compound & case & method & remark & result \\
\hline
Ge(111), with one H on each top Ge atom & etch step (*Ge)3GeH + HCl(g) → (*Ge)3GeCl + H2(g) (HCl replacing H), 1.25 nm² cell & HSE06-D3(BJ)//r²SCAN+rVV10 & its k-points omit Γ, so the gap may be too wide & lowest unoccupied energy level of the slab relative to vacuum after the reaction step and removal of any gaseous product -3.36 eV \\
Si(111) with a single hydrogen atom chemisorbed on each first-layer silicon atom & etch step (*Si)SiHF2 + H2O(g) → *SiH + SiHF2(OH)(g) (H2O breaking the last Si-Si back bond), simulation cell of 1.15 nm² & HSE06-D3(BJ)//r²SCAN+rVV10 & its k-points omit Γ, so the gap may be too wide & lowest unoccupied energy level of the slab relative to vacuum after the reaction step and removal of any gaseous product -3.43 eV \\
α-cristobalite SiO₂(101) at a hydroxyl coverage of 4.9 nm⁻² (one OH per silanol Si) & reaction O-GaMe2* + O → O-GaMe(CH2)* + OH (hydrogen abstraction by a radical; following O-H* + GaMe3 → O-GaMe2* + CH4; the grafted Ga is bonded to one O and one OH of the surface), in-plane supercell area of 1.63 nm² & HSE06-D3(BJ)//r²SCAN+rVV10 & - & slab LUMO energy relative to vacuum after the reaction step (any gaseous product removed) -3.22 eV \\